First-principles data

- ordered Sc₀.₇₅In₀.₂₅N (space group R3̄m), uniaxial strain ∥ [0001]: -3%: DFT-PBEsol hole mass (harmonic mean over directions) 0.568 m_e, energy relative to the unstrained cell 11.73 meV/atom, uniaxial stress, positive in tension -10.56 GPa
- wurtzite GaSb (space group P63mc), +3.6% biaxial strain in the (0001) plane, other dimensions held: PET-MAD-S 1.6+D3(BJ) (machine-learned potential) energy relative to the unstrained cell 27.92 meV/atom, mean in-plane stress, positive in tension 4.046 GPa
- α-CsI₃Pb (space group Pm3̄m): SevenNet-0+D3(BJ) (machine-learned potential) shear modulus (Hill average) 5.39 GPa, Young's modulus (Hill average) 14.63 GPa, elastic constant C11 39.50 GPa, elastic constant C12 5.83 GPa, elastic constant C44 1.88 GPa, Poisson's ratio (Hill average) 0.357
- CuPt-ordered Ga₀.₅Al₀.₅As, -1% (0001) biaxial strain: PW91 volume 23.3 Å³ per atom
- NaLaTi2O6 (space group P4/mmm), at 12 GPa: PET-OMAD-S (machine-learned potential) shear modulus (Hill average) 114.5 GPa, Young's modulus (Hill average) 295.8 GPa, elastic constant C11 431.4 GPa, elastic constant C12 116.0 GPa, elastic constant C13 145.0 GPa, elastic constant C33 462.7 GPa
- HfS₂Se₂Sn, nanosheet, biaxially strained in plane by +3%: hybrid DFT (HSE06) ionization energy 6.55 eV
- ordered Hf₀.₅Zr₁.₅CN (space group Cm): rSCAN density of states within about 0.2 eV of the Fermi level 0.230 states/eV per atom
- Au₂GeNa₂Pb (space group Cm), +3% (001) biaxial strain: PET-OMAD-S (machine-learned potential) energy relative to the unstrained cell 7.646 meV/atom, mean in-plane stress, positive in tension 1.870 GPa